DFT results

SnTi3Na8O12 (space group C2); WC (remark: doubtful: it includes the strain energy of another functional's geometry); energy of mixing from Na2TiO3 and Na2SnO3 in the C2/c structure: 16.99 meV/atom
Si8GeC5Sn2 (space group P3m1); r2SCAN meta-GGA (remark: doubtful: the cell and its end members may not have kept one structure); energy of mixing from Si4Ge3Sn and Si4C3Sn in the P3m1 structure: 17.68 meV/atom